DFT results

Within r2SCAN+U, Ba$_{2}$NiIrO$_{6}$ (#225) is found to have a net magnetic moment of 0.00 μB per atom.
Within DFT-r2SCAN, Ag$_{2}$InAlO$_{4}$ (#143) is found to have a net magnetic moment of 0.00 μB per atom.
Within DFT-r2SCAN, Ta3Pt4C (P4mm) is found to have a net magnetic moment of 0.00 μB per atom.
Bi$_{2}$B$_{9}$SeS$_{8}$ (#164) was studied in r2SCAN+rVV10, where its net magnetic moment equals 0.00 μB per atom.
YBiO (#63) was studied in r2SCAN+rVV10, where its net magnetic moment equals 0.00 μB per atom.
PtAu$_{2}$O$_{5}$ (#11) was studied in DFT-r2SCAN, where its net magnetic moment equals 0.00 μB per atom.
V$_{2}$OCl$_{4}$ (#2) was studied in HSE06+D3 (remark: the magnetic order is undecided), where its net magnetic moment equals 0.57 μB per atom.
BeGe$_{2}$P$_{2}$ (#119) was studied in r2SCAN+rVV10, where its net magnetic moment equals 0.00 μB per atom.